calcium lead magnesium telluride CaPbMgTe3 in C2/m, monoclinic by r2SCAN → magnetic moment 0.00 μB per atom
Pt6SnBi in Cmcm by r2SCAN → magnetic moment 0.00 μB per atom
manganese oxide Mn4O7 in R-3, rhombohedral by r2SCAN+U → magnetic moment 0.00 μB per atom
pyrochlore Y2Ti2O7 in Fd-3m, cubic by r2SCAN → magnetic moment 0.00 μB per atom
ScOF in C2/m, monoclinic by r2SCAN+rVV10 → magnetic moment 0.00 μB per atom
Zr12Au4C9Bi6 in C2/m, monoclinic by r2SCAN → magnetic moment 0.00 μB per atom
chromium cobalt boride CrCoB8 in P2_12_12, orthorhombic by r2SCAN → magnetic moment 0.00 μB per atom
cesium copper phosphide Cs2Cu6P5 in I4/mmm, tetragonal by r2SCAN → magnetic moment 0.00 μB per atom